ordered Hf0.5Zr0.5O2 (Pc), aluminum–titanium complex (Al_Hf–Ti_Hf), polar orthorhombic phase, Hf and Zr in alternate (001) planes, charge 0, spin 1/2, about C1 symmetry, nucleus: Al with 6 O at 1.87 to 2.02 Å, part of the defect, 1.87 Å from the atom with the most spin
functional: r²SCAN on HSE06 geometries
remark: a lower, rearranged state exists; the isotropic part lacks core polarization
a_iso(²⁷Al): -28.5 MHz
axial part b of the aluminum-27 hyperfine interaction (A∥ = A_iso + 2b): 1.05 MHz

alpha-Al2O3 (R-3c), Ir on Al's site, charge +1, spin 1/2, about C3 symmetry, nucleus: Al with 6 O at 1.83 to 2.01 Å, 2.85 Å from the atom with the most spin, mean of 3 alike
functional: HSE
remark: the isotropic part lacks core polarization
a_iso(²⁷Al): 5.74 MHz
axial part b of the aluminum-27 hyperfine interaction (A∥ = A_iso + 2b): 0.90 MHz

AlN, gallium–vacancy complex (Ga_Al–Va_N), charge +2, spin 1/2, about Cs symmetry, nucleus: Al with 4 N at 1.88 to 1.89 Å, 3.13 Å from the atom with the most spin
functional: PBEsol on HSE06 geometries
remark: the isotropic part lacks core polarization
a_iso(²⁷Al): 12.8 MHz
axial part b of the aluminum-27 hyperfine interaction (A∥ = A_iso + 2b): 0.49 MHz